Calculated properties

monoclinic Li4UZrN4 (C2/m, monoclinic) by DFT-r2SCAN → calculated density 6.31 g/cm3, ΔE vs. competing phases 25 meV per atom, cohesive energy of the solid 4.86 eV atom⁻¹, total density of states (TDOS) at EF 0.20 per eV per atom
Ba2CuWO6 (C2/c) by DFT-r2SCAN → current spin polarization along the optimal direction 0.0 %, largest altermagnetic splitting between spin-up and spin-down bands 0.00 eV, mean altermagnetic spin-splitting energy ⟨ΔE⟩ 0.000 eV, energy of the lowest non-altermagnetic order relative to the lowest altermagnetic order -0.5 meV per magnetic atom
hexacelsian (BaAl2Si2O8) (P-3, trigonal) by DFT-r2SCAN → calculated density 3.28 g/cm3, ΔE vs. competing phases -47 meV per atom, cohesive energy of the solid 6.45 eV atom⁻¹ [measured: BaAl2Si2O8 (celsian, C2/c): density 3.38 g/cm³ (single crystal)]
tetragonal LuPt2O4 (I41/a, tetragonal) by DFT-r2SCAN → rigidity modulus 74 GPa, modulus of elasticity in tension 197 GPa
orthorhombic BaCaSbAs (P212121, orthorhombic) by DFT-r2SCAN → magnetic moment 0.00 μB per atom
TlAgP2Se6 (P-31c) by DFT-r2SCAN → magnetic moment 0.00 μB per atom
tetragonal TlGaO2 (I-42d, tetragonal) by DFT-r2SCAN → calculated density 7.95 g/cm3, ΔE vs. competing phases 26 meV per atom, cohesive energy of the solid 4.20 eV atom⁻¹
CaPt (Cmcm) by DFT-HSE06 → computed band-gap energy 0.00 eV
hexagonal Sr2BN2(N3) (P-6m2, hexagonal), start: HSE06 by G0W0@HSE06 → smallest direct quasiparticle gap from G0W0 on top of HSE06 4.86 eV, minimum direct gap minus fundamental gap (G0W0 on HSE06) 0.34 eV
orthorhombic ZrTiB4 (Cmmm, orthorhombic) by DFT-r2SCAN → ΔHf -0.83 eV atom⁻¹
tetragonal Cr(SO4)F (P4/n, tetragonal) by r²SCAN+U → site magnetic moment (max.) 2.42 Bohr magnetons, Js 0.00 T, energy gain of the FM state over the most stable alternative spin configuration -16 meV per magnetic atom
orthorhombic LiRh2OsO6 (Pmn21, orthorhombic) by DFT-r2SCAN → calculated density 7.88 g/cm3, ΔE vs. competing phases 80 meV per atom, cohesive energy of the solid 4.92 eV atom⁻¹, total density of states (TDOS) at EF 0.11 per eV per atom